First-principles data

| Formula | Symmetry | Functional | Total (electronic + ionic) dielectric constant |
|---|---|---|---|
| monoclinic C4HN5 | P2_1/c | r²SCAN+D4 | 3 |